formula & symmetry & case & method & result \\
\hline
Sc$_{2}$In$_{2}$N & R$\bar{3}$m & - & r2SCAN & E$_{form}$ -1.05 eV atom⁻¹ \\
CaAl$_{3}$ & P6$_{3}$/mmc & (10$\bar{1}$1) facet & r2SCAN & specific surface energy 0.91 J m⁻² \\
MgGe(BO$_{3}$)$_{2}$ & R$\bar{3}$ & temperature: 300 & r2SCAN & c-axis lattice thermal conductivity at room temperature from the Boltzmann transport equation with r2SCAN 12.83 W m-1 K-1 \\
Sr$_{4}$CdSi$_{7}$ & R3 & - & r2SCAN & E$_{form}$ -0.39 eV atom⁻¹ \\
AgBe₂BTe₄ & I-42m & - & r2SCAN & ρ$_{calc}$ 5.73 g/cm³; ΔE vs. competing phases 109 meV atom⁻¹; crystal binding energy relative to isolated atoms 3.36 eV atom⁻¹ \\
Cs3K2SnP3 & P21/c & - & HSE06 & calculated direct band gap 1.65 eV \\
MnHfO3 & R-3 & - & r2SCAN+U & bulk elastic modulus 161 GPa \\
Zr$_{4}$Mo$_{3}$Re$_{3}$Tc$_{2}$ & R$\bar{3}$m & - & r2SCAN & volume per atom 17.6 A^3/atom \\
CaIn$_{3}$N$_{4}$ & P$\bar{4}$3m & - & G0W0@r2SCAN & G0W0 band narrowing at the Fermi level (r2SCAN starting point) -3 %; r2SCAN+G0W0 occupied QP bandwidth 5.64 eV; Z(E$_{F}$) from r2SCAN-based G0W0 0.53 \\
Ac4GeS3 & I4/mmm & - & r2SCAN & volume per atom 30.2 A^3/atom \\
Sc$_{2}$BiSe & P6$_{3}$/mmc & - & r2SCAN & E$_{form}$ -1.31 eV atom⁻¹ \\
RbTi$_{2}$V$_{3}$O$_{12}$ & R$\bar{3}$c & - & r2SCAN+U & calculated direct band gap 2.80 eV \\
Bi6TeO12 & C2/m & - & r2SCAN & volume per atom 19.0 A^3/atom \\
LaAg$_{6}$Cd$_{5}$ & I4$_{1}$/a & - & r2SCAN & volume per atom 20.8 A^3/atom \\
CsLu$_{2}$TaO$_{6}$ & C2/m & - & r2SCANh & magnetic moment 0.00 Bohr magnetons per atom \\
Mg$_{6}$Si$_{4}$C$_{4}$O$_{7}$ & P$\bar{3}$m1 & - & HSE06 & calculated bandgap energy 2.76 eV \\
MoReSi$_{2}$ & P2$_{1}$ & (201) facet & r2SCAN & specific surface energy 2.50 J m⁻² \\
(NO)(PF6) & P-1 & - & r2SCAN+rVV10 & rigidity modulus 11 GPa; Young's modulus of elasticity 29 GPa \\
ThSn$_{6}$Ru$_{4}$Te$_{6}$ & R$\bar{3}$ & - & DD-RSH-CAM with spin-orbit coupling & calculated bandgap energy 0.36 eV \\
Ag2MgTe2 & Fdd2 & carriers: both & HSE06 & smallest HSE06 direct gap between the top two valence bands near the band edge 0.07 eV; HSE06 DOS effective mass m*$_{d}$ (electron or hole, whichever is larger) 0.46 m0 \\
Mg2HgTe3 & I-4m2 & - & HSE06 & calculated direct band gap 1.81 eV \\
Al$_{2}$TeSe$_{2}$ & Cmc2$_{1}$ & - & r2SCAN, static, by perturbation theory & zero-frequency second-order non-linear optical coefficient d of the powder 14.71 pm/V; largest static nonlinear optical coefficient d for parallel polarisations 23.24 pm/V \\
LuZn$_{2}$Hf$_{2}$F$_{15}$ & P2/c & - & PBE0 & calculated bandgap energy 9.18 eV \\
CrWO$_{4}$ & Cmmm & - & r2SCAN+U & mean sound velocity (Debye average) 4.36 km/s; highest acoustic velocity v$_{max}$ over all propagation directions 8.45 km/s; slowest speed of sound in any crystal direction 2.61 km/s; polycrystalline acoustic impedance 56.5 MRayl; Cahill–Watson–Pohl κ$_{L}$,min at room temperature 1.37 W m-1 K-1 \\